First-principles data

crystal & space group & method & computed band gap [eV] \\
\hline
rhombohedral MgTiF6 & No. 148 & hybrid DFT (HSE06) & 7.04 \\
tetragonal CrSnVO6 & No. 102 & r2SCAN+U & 0.79 \\